Simulation summary

Ca-substituted wurtzite AlN, 12.5% on cation sites, with 4.17% of N sites vacant to compensate, fully relaxed Al42Ca6N46 supercell, one special quasi-random structure by r2SCAN+rVV10 → open-circuit LA velocity along c, vL^D 9.85 km/s
wurtzite-structure AlN with an overall cation-site In fraction of 16.7% and the dopants filling adjacent cation layers along c in turn, σ = 0, Al40In8N48 supercell by HSE06 hybrid DFT → open-circuit LA velocity along c, vL^D 9.69 km/s
wurtzite GaN with Zn on 12.5% of the cation sites and compensating vacancies on 4.17% of the N sites, stress-free, one quasi-random Ga42Zn6N46 cell by r2SCAN meta-GGA (remark: not checked against measurements) → open-circuit LA velocity along c, vL^D 7.68 km/s
wurtzite-structure Al0.75Sc0.25N with 16.7% of its cation sites occupied by Gd, fully relaxed Al28Sc12Gd8N48 supercell, one special quasi-random structure by DFT (PBEsol) → open-circuit LA velocity along c, vL^D 7.13 km/s